Relaxed structures from a DFT study of the etch step (*As)2(*AsH)GaBr → the surface without it + GaBr(g) (GaBr leaving; once the site has reacted with 1 HBr) on bare GaAs(110)

They can include metastable forms, forms that only their symmetry keeps from distorting, and reference structures, such as a clean host or a free molecule. Many lattices were held, and may come from another functional. Learned potentials proposed many of the starting structures, and made any amorphous part.

A slab (30 As, 1 Br, 30 Ga and 1 H atoms), relaxed in r2SCAN+rVV10 with the first 24 atoms held:
62
Lattice="11.9803 0 0 0 11.2952 0 0 0 25" pbc="T T F"
As 1.997 1.584 6
As 5.99 1.583 6.001
As 9.984 1.584 6
As 1.997 7.231 6
As 5.99 7.231 6
As 9.984 7.231 6
Ga 0 0.397 6.671
Ga 3.993 0.396 6.671
Ga 7.987 0.396 6.671
Ga 0 6.044 6.671
Ga 3.993 6.044 6.671
Ga 7.987 6.044 6.671
Ga 1.996 2.787 8.159
Ga 5.99 2.787 8.159
Ga 9.984 2.787 8.159
As 0 4.211 8.239
As 3.993 4.21 8.239
As 7.987 4.21 8.239
Ga 1.997 8.434 8.158
Ga 5.99 8.434 8.159
Ga 9.984 8.434 8.158
As 0 9.858 8.238
As 3.993 9.858 8.238
As 7.987 9.858 8.238
Ga 3.972 0.017 10.222
Ga 7.973 0.002 10.242
Ga 11.949 0.024 10.195
As 1.986 1.426 10.161
As 9.963 1.45 10.242
As 2.037 7.012 10.183
As 10.007 7.015 10.21
As 5.983 1.449 10.253
Ga 0.046 5.569 10.278
Ga 4.055 5.619 10.272
Ga 7.981 5.648 10.274
As 5.975 7.177 10.331
Ga 1.938 8.468 12.117
As 11.904 9.806 12.064
Ga 9.941 8.396 12.227
Ga 2.185 2.52 12.339
As 0.165 4.055 12.272
As 4.051 4.174 12.307
As 8.099 4.211 12.286
As 8 9.913 12.274
As 3.729 10.137 12.348
Ga 10.109 2.705 12.388
Ga 6.108 2.769 12.36
Ga 5.872 8.667 12.443
Ga 11.935 5.948 13.732
Ga 4.049 6.081 13.815
Ga 7.971 6.1 13.803
Ga 8.355 0.44 13.865
As 2.692 0.621 13.935
Ga 0.281 11.171 14.022
As 1.92 7.24 14.289
As 6.207 1.384 14.392
As 10.034 7.247 14.438
As 10.407 1.461 14.53
As 5.983 7.321 14.529
H 6.828 2.547 15.164
Ga 0.588 9.18 15.568
Br 0.682 8.533 17.783
